Simulation summary

Formula, Case, Method, Remark, Nuclear quadrupole coupling constant C_Q of ⁷¹Ga [MHz]
low-density a-InGaZnO₄ model with ρ = 5.53 g·cm⁻³, "Ga atom (bonded to 4 O at 1.82 to 1.88 Å) (the lower in coupling of 2 such), melt-quench model no. 1, without defects", HSE06 on r2SCAN geometries, "such values missed their lab check; a learned potential made the glass; the sign means little, as η is near 1", 13.0